DFT results

ZrIrPdAl in F-43m | r2SCAN meta-GGA | calculated band gap 0.00 eV
ZrCu5 in F-43m | SCAN+rVV10 | volume 12.9 Å³ per atom